Computed values

crystal, system, theory, remark, result
interstitial O in amorphous In-Ga-Zn oxide (In:Ga:Zn = 2:3:1), "at a site where it rests at charge 0 as a peroxide ion, with O bonded to Ga at 2.06 Å, Ga at 2.24 Å, In at 2.28 Å, and O bonded to In at 2.19 Å, In at 2.45 Å, Fermi level at the conduction band minimum, against ½O2", HISS, "a learned potential made the glass; not checked against measurements, and a related check on crystals missed; a single hole may be bound too weakly; one site in one model", charged-state formation energy (q = -1) -0.54 eV
the gas-phase dissociative electron attachment e⁻ + NbI → Nb + I⁻, -, B2GP-PLYP-D3(BJ)//ωB97X-D3(BJ), not checked against measurements, 0 K thermochemical limit for the reaction 0.44 eV